Computed values

Formula, System, Theory, Remark, Result
Ti(0001) bearing 0.8 terrace F per nm², "etch step *TiF3 + *F → TiF4(g) (the Ti is an adatom, and takes F from the terrace), surface area of 1.19 nm² per cell", r2SCAN+rVV10, r2SCAN+rVV10's magnetism here may be an artefact, "r(Ti-F) at the TS, bond formed 2.69 Å; Ti–F separation at the saddle point (shortest of 3 bonds broken in the reaction) 2.02 Å; Ti–F separation at the saddle point (longest of 3 bonds broken in the reaction) 4.06 Å; lower bound for the TS imaginary mode (magnitude) 147 cm⁻¹"
single H atom on GaN(0001) whose outermost Ga atoms carry NH2 (75%) and NH3 (25%), adsorbate surface density 0.95 × 10¹⁸ m⁻², r2SCAN+rVV10, "a self-trapped state could be lower; the gap nearly closes, so it's sensitive to the cell and method; the slab has an unscreened polarization field", shortest H-N bond length between adsorbate and surface 1.05 Å
amorphous HfO2 film surface with an areal OH density of 6.7/nm², "reaction Hf(NEtMe)4 → HfC12H32N4(H)* (in which the surface's O-H bond parts, with what it took from the surface in brackets; Hf(NEtMe)4 = tetrakis(ethylmethylamido)hafnium) at a full inhibitor layer of acetylacetone (enol) (bound by Hacac + OH* → C5H7O2* + H2O; 3.3 per nm²), less one molecule per cell,, lateral cell area 1.19 nm², under 10 Pa of gas", transition-state theory on r2SCAN+rVV10, "not checked against measurements; a product has no bond to the surface, and might desorb; crowded by its periodic images; one patch of a glass that a learned potential made; the product can fall back, so it assumes a further step that takes 1 s; with estimated vibrations", "log10 of the net rate per site in s⁻¹ at 150 °C, ignoring competing reactions -21.5; log10 of the net rate per site in s⁻¹ at 250 °C, ignoring competing reactions -21.3; log10 of the net rate per site in s⁻¹ at 350 °C, ignoring competing reactions -21.1"
two-atom system of uncharged C and As in free space, "lowest potential curve found, separated-atom asymptote set to zero", scalar-relativistic Hartree-Fock, not checked against measurements, interatomic potential energy U(r) at r = 0.125 Å 9444.3 eV; interatomic potential energy U(r) at r = 0.15 Å 6806.0 eV; interatomic potential energy U(r) at r = 0.2 Å 3870.5 eV; interatomic potential energy U(r) at r = 0.25 Å 2432.6 eV; interatomic potential energy U(r) at r = 0.3 Å 1653.4 eV; interatomic potential energy U(r) at r = 0.35 Å 1167.0 eV